Simulation summary

According to ωB97M-V/SMD//B3LYP-D4 with no outer waters, the aqueous conversion of [Si(C3H3O4)(OH)3] (tetrahedral, singlet, ligand bound by 1 carboxyl O, protonated at carboxyl O) to [Si(C3H2O4)(OH)2] (tetrahedral, singlet, ligand bound by 2 carboxyl O) (balanced by liquid water; ligand, in any protonation state: malonate) (remark: not checked against measurements) has a standard Gibbs energy change at 25 °C of 14.4 kJ/mol.
According to r2SCAN-D4/SMD//B3LYP-D4 with no outer waters, the aqueous conversion of [Co(H2NSO3)(H2O)5]⁺ (octahedral, quartet, ligand bound by 1 amide N) to [Co(H2NSO3)(H2O)4]⁺ (octahedral, quartet, ligand bound by 1 amide N and 1 sulfuryl O) (balanced by liquid water; ligand, in any protonation state: sulfamate) (remark: not checked against measurements) has a standard Gibbs energy change at 25 °C of 13.8 kJ/mol.
According to ωB97M-V/SMD//B3LYP-D4 with 12 explicit outer waters and a learned potential's vibrations, the aqueous conversion of [In(C6H15NO3)(H2O)3]³⁺ (capped trigonal prismatic, singlet, ligand bound by 3 alcohol OH and 1 amine N, protonated at coordinated alcohol O ×3) to [In(C6H15NO3)(H2O)5]³⁺ (octahedral, singlet, ligand bound by 1 alcohol O, protonated at alcohol O ×2 and amine N) (balanced by liquid water; ligand, in any protonation state: triethanolamine) (remark: not checked against measurements; unsure by about 10 kJ/mol) has a standard Gibbs energy change at 25 °C of 0.0 kJ/mol.
According to LC-ωPBE-D3(BJ)/SMD//B3LYP-D4 with no outer waters, the aqueous conversion of [Cr(HO2)2(OH)(H2O)3] (octahedral, quartet, ligand bound by 2 O, protonated at O ×2) to [Cr(HO2)(O2)(H2O)3] (octahedral, quartet, ligand bound by 3 O, protonated at O) (balanced by liquid water; ligand, in any protonation state: peroxide) (remark: not checked against measurements) has a standard Gibbs energy change at 25 °C of 4.4 kJ/mol.
According to PBE0-D3(BJ)/SMD//B3LYP-D4 with no outer waters, the aqueous conversion of [In(C6H6O7)(H2O)4]⁺ (pentagonal bipyramidal, singlet, ligand bound by 1 alcohol OH and 2 carboxyl O, protonated at carboxyl O and coordinated alcohol O) to [In(C6H6O7)(H2O)6]⁺ (pentagonal bipyramidal, singlet, ligand bound by 1 carboxyl O, protonated at alcohol O and carboxyl O) (balanced by liquid water; ligand, in any protonation state: citrate) (remark: not checked against measurements) has a standard Gibbs energy change at 25 °C of 11.2 kJ/mol.
According to ωB97M-V/SMD//B3LYP-D4 with no outer waters, the aqueous conversion of [TeCl4(H2O)2] (octahedral, singlet) to [TeCl4(H2O)] (square pyramidal, singlet) (equation balanced using liquid H2O) (remark: not checked against measurements) has a standard Gibbs energy change at 25 °C of -7.5 kJ/mol.
At the r2SCAN-D4/SMD//B3LYP-D4 with no outer waters level, the aqueous conversion of [Co(C4H5NO4)(H2O)3] (octahedral, quartet, ligand bound by 1 amine N and 2 carboxyl O) to [Co(C4H5NO4)(H2O)4] (octahedral, quartet, ligand bound by 1 amine N and 1 carboxyl O) (balanced by liquid water; ligand, in any protonation state: iminodiacetate) (remark: not checked against measurements) shows a standard Gibbs energy change at 25 °C of 31.7 kJ/mol.
At the PBE0-D3(BJ)/SMD//B3LYP-D4 with no outer waters level, the change from [WO2(OH)2(H2O)2] (distorted octahedron, spin multiplicity 1) to [WO2(OH)2(H2O)] (trigonal bipyramid, spin multiplicity 1) in aqueous medium (equation balanced using liquid H2O) (remark: not checked against measurements) shows a standard Gibbs energy change at 25 °C of -3.0 kJ/mol.
According to PBE0-D3(BJ)/SMD//B3LYP-D4 with no outer waters, the change from [TaO(NH3)(OH)3(H2O)] (distorted octahedron, spin multiplicity 1) to [TaO(NH3)(OH)3] (trigonal bipyramid, spin multiplicity 1) in aqueous medium (equation balanced using liquid H2O) (remark: not checked against measurements) has a standard Gibbs energy change at 25 °C of 0.2 kJ/mol.
According to r2SCAN-D4/SMD//B3LYP-D4 with no outer waters, the aqueous conversion of [Sn(H3SiO4)(H2O)4]⁺ (roughly square pyramidal, singlet, ligand bound by 1 O, protonated at O ×3) to [Sn(H3SiO4)(H2O)3]⁺ (seesaw, singlet, ligand bound by 1 O, protonated at O ×3) (balanced by liquid water; ligand, in any protonation state: silicate) (remark: not checked against measurements) has a standard Gibbs energy change at 25 °C of -9.3 kJ/mol.
At the LC-ωPBE-D3(BJ)/SMD//B3LYP-D4 with no outer waters level, the aqueous conversion of [In(S2O3)(H2O)5]⁺ (octahedral, singlet, ligand bound by 1 S) to [In(S2O3)(H2O)6]⁺ (pentagonal bipyramidal, singlet, ligand bound by 1 S) (balanced by liquid water; ligand, in any protonation state: thiosulfate) (remark: not checked against measurements) shows a standard Gibbs energy change at 25 °C of 28.8 kJ/mol.
At the PBE0-D3(BJ)/SMD//B3LYP-D4 with no outer waters level, the aqueous conversion of [Te(OH)3(H2O)2]⁺ (distorted square pyramidal, singlet) to [Te(OH)3(H2O)]⁺ (seesaw, singlet) (equation balanced using liquid H2O) (remark: not checked against measurements) shows a standard Gibbs energy change at 25 °C of -1.5 kJ/mol.
At the ωB97M-V/SMD//B3LYP-D4 with no outer waters level, the aqueous conversion of [Fe(OH)2(H2O)3] (distorted trigonal bipyramidal, quintet) to [Fe(OH)2(H2O)] (trigonal planar, quintet) (equation balanced using liquid H2O) (remark: not checked against measurements) shows a standard Gibbs energy change at 25 °C of 17.5 kJ/mol.
At the LC-ωPBE-D3(BJ)/SMD//B3LYP-D4 with no outer waters level, the aqueous conversion of [CdF(OH)(H2O)3] (distorted trigonal bipyramidal, singlet) to [CdF(OH)(H2O)2] (tetrahedral, singlet) (equation balanced using liquid H2O) (remark: not checked against measurements; a structure keeps a stray imaginary mode) shows a standard Gibbs energy change at 25 °C of -3.8 kJ/mol.
According to LC-ωPBE-D3(BJ)/SMD//B3LYP-D4 with no outer waters, the aqueous conversion of [Zn(NCS)(H2O)5]⁺ (octahedral, singlet, ligand bound by 1 N) to [Zn(NCS)(H2O)3]⁺ (tetrahedral, singlet, ligand bound by 1 N) (balanced by liquid water; ligand, in any protonation state: thiocyanate) (remark: not checked against measurements) has a standard Gibbs energy change at 25 °C of 1.1 kJ/mol.
According to ωB97M-V/SMD//B3LYP-D4 with no outer waters, the aqueous conversion of [In(OH)(H2O)5]²⁺ (octahedral, singlet) to [In(OH)(H2O)4]²⁺ (trigonal bipyramidal, singlet) (equation balanced using liquid H2O) (remark: not checked against measurements) has a standard Gibbs energy change at 25 °C of 26.5 kJ/mol.
According to r2SCAN-D4/SMD//B3LYP-D4 with no outer waters, the aqueous conversion of [Bi(NH3)5(H2O)2]³⁺ (distorted pentagonal bipyramidal, singlet) to [Bi(NH3)5]³⁺ (square pyramidal, singlet) (equation balanced using liquid H2O) (remark: not checked against measurements) has a standard Gibbs energy change at 25 °C of -5.9 kJ/mol.
According to ωB97M-V/SMD//B3LYP-D4 with no outer waters, the aqueous conversion of [MoO3(H3SiO4)2(H2O)]²⁻ (distorted octahedral, singlet, ligand bound by 2 O, protonated at O ×6) to [MoO2(H3SiO4)2(OH)2]²⁻ (octahedral, singlet, ligand bound by 2 O, protonated at O ×6) (balanced by liquid water; ligand, in any protonation state: silicate) (remark: not checked against measurements) has a standard Gibbs energy change at 25 °C of 10.1 kJ/mol.
According to LC-ωPBE-D3(BJ)/SMD//B3LYP-D4 with no outer waters, the aqueous conversion of [MoO(O2)2(H2O)2] (distorted pentagonal bipyramidal, singlet, ligand bound by 4 O) to [MoO(O2)2(H2O)] (pentagonal pyramidal, singlet, ligand bound by 4 O) (balanced by liquid water; ligand, in any protonation state: peroxide) (remark: not checked against measurements) has a standard Gibbs energy change at 25 °C of -1.2 kJ/mol.
According to ωB97M-V/SMD//B3LYP-D4 with no outer waters, the aqueous conversion of [Ni(C4H4O6)(H2O)5] (octahedral, triplet, ligand bound by 1 carboxyl O, protonated at alcohol O ×2) to [Ni(C4H4O6)(H2O)3] (octahedral, triplet, ligand bound by 1 alcohol OH and 2 carboxyl O, protonated at alcohol O and coordinated alcohol O) (balanced by liquid water; ligand, in any protonation state: L-tartrate) (remark: not checked against measurements) has a standard Gibbs energy change at 25 °C of -9.8 kJ/mol.
According to r2SCAN-D4/SMD//B3LYP-D4 with no outer waters, the aqueous conversion of [ZrCl(OH)3(H2O)2] (distorted octahedral, singlet) to [ZrCl(OH)3(H2O)3] (capped octahedral, singlet) (equation balanced using liquid H2O) (remark: not checked against measurements) has a standard Gibbs energy change at 25 °C of 27.0 kJ/mol.
According to ωB97M-V/SMD//B3LYP-D4 with no outer waters, the aqueous conversion of [Cu(C2H7NO)(H2O)4]²⁺ (octahedral, doublet, ligand bound by 1 alcohol OH and 1 amine N, protonated at coordinated alcohol O) to [Cu(C2H7NO)(H2O)4]²⁺ (square pyramidal, doublet, ligand bound by 1 amine N, protonated at alcohol O) (ligand, in any protonation state: ethanolamine) (remark: not checked against measurements) has a standard Gibbs energy change at 25 °C of 29.4 kJ/mol.
According to PBE0-D3(BJ)/SMD//B3LYP-D4 with no outer waters, the aqueous conversion of [PbCl4(H2O)]²⁻ (roughly square pyramidal, singlet) to [PbCl4]²⁻ (seesaw, singlet) (equation balanced using liquid H2O) (remark: not checked against measurements) has a standard Gibbs energy change at 25 °C of -25.9 kJ/mol.
At the r2SCAN-D4/SMD//B3LYP-D4 with no outer waters level, the aqueous conversion of [In(C4H5O4)(OH)(H2O)4]⁺ (octahedral, singlet, ligand bound by 1 carboxyl O, protonated at carboxyl O) to [In(C4H5O4)(OH)(H2O)3]⁺ (octahedral, singlet, ligand bound by 2 carboxyl O, protonated at carboxyl O) (balanced by liquid water; ligand, in any protonation state: succinate) (remark: not checked against measurements) shows a standard Gibbs energy change at 25 °C of 1.4 kJ/mol.
According to r2SCAN-D4/SMD//B3LYP-D4 with no outer waters, the aqueous conversion of [Ge(C4H3O6)(OH)3]²⁻ (trigonal bipyramidal, singlet, ligand bound by 1 alcohol O and 1 carboxyl O, protonated at alcohol O) to [Ge(C4H3O6)(OH)3(H2O)]²⁻ (octahedral, singlet, ligand bound by 1 alcohol O and 1 carboxyl O, protonated at alcohol O) (balanced by liquid water; ligand, in any protonation state: L-tartrate) (remark: not checked against measurements) has a standard Gibbs energy change at 25 °C of 24.8 kJ/mol.
According to r2SCAN-D4/SMD//B3LYP-D4 with no outer waters, the aqueous conversion of [Co(CH3S)(H2O)5]⁺ (octahedral, quartet, ligand bound by 1 thiol S) to [Co(CH3S)(H2O)3]⁺ (tetrahedral, quartet, ligand bound by 1 thiol S) (balanced by liquid water; ligand, in any protonation state: methanethiolate) (remark: not checked against measurements) has a standard Gibbs energy change at 25 °C of 11.4 kJ/mol.
At the PBE0-D3(BJ)/SMD//B3LYP-D4 with no outer waters level, the aqueous conversion of [CrF2(H2O)3] (square pyramidal, quintet) to [CrF2(H2O)4] (octahedral, quintet) (equation balanced using liquid H2O) (remark: not checked against measurements) shows a standard Gibbs energy change at 25 °C of 13.9 kJ/mol.
According to LC-ωPBE-D3(BJ)/SMD//B3LYP-D4 with no outer waters, the aqueous conversion of [Ce(C6H4O2)(H2O)7]⁺ (tricapped trigonal prismatic, doublet, ligand bound by 2 phenolic O) to [Ce(C6H4O2)(H2O)5]⁺ (capped trigonal prismatic, doublet, ligand bound by 2 phenolic O) (balanced by liquid water; ligand, in any protonation state: catecholate) (remark: not checked against measurements) has a standard Gibbs energy change at 25 °C of -20.6 kJ/mol.
At the PBE0-D3(BJ)/SMD//B3LYP-D4 with no outer waters level, the aqueous conversion of [Ni(C3H4N2)(OH)(H2O)4]⁺ (octahedral, triplet, ligand bound by 1 ring N, protonated at ring N) to [Ni(C3H3N2)(H2O)5]⁺ (octahedral, triplet, ligand bound by 1 ring N) (balanced by liquid water; ligand, in any protonation state: pyrazole) (remark: not checked against measurements) shows a standard Gibbs energy change at 25 °C of -3.7 kJ/mol.
According to PBE0-D3(BJ)/SMD//B3LYP-D4 with no outer waters, the aqueous conversion of [As(HPO4)(OH)4]⁻ (trigonal bipyramidal, singlet, ligand bound by 1 phosphoryl O, protonated at phosphoryl O) to [AsO(HPO4)(OH)2]⁻ (tetrahedral, singlet, ligand bound by 1 phosphoryl O, protonated at phosphoryl O) (balanced by liquid water; ligand, in any protonation state: phosphate) (remark: not checked against measurements) has a standard Gibbs energy change at 25 °C of -5.3 kJ/mol.
At the ωB97M-V/SMD//B3LYP-D4 with 12 explicit outer waters and a learned potential's vibrations level, the aqueous conversion of [SiO(C2H3NO2)(OH)2]²⁻ (tetrahedral, singlet, ligand bound by 1 O on N) to [Si(C2H3NO2)(OH)4]²⁻ (trigonal bipyramidal, singlet, ligand bound by 1 O on N) (balanced by liquid water; ligand, in any protonation state: acetohydroxamate) (remark: not checked against measurements; unsure by about 10 kJ/mol) shows a standard Gibbs energy change at 25 °C of 26.0 kJ/mol.
At the PBE0-D3(BJ)/SMD//B3LYP-D4 with no outer waters level, the aqueous conversion of [Cr(H2O)6]²⁺ (octahedral, quintet) to [Cr(H2O)5]²⁺ (square pyramidal, quintet) (equation balanced using liquid H2O) (remark: not checked against measurements) shows a standard Gibbs energy change at 25 °C of 0.2 kJ/mol.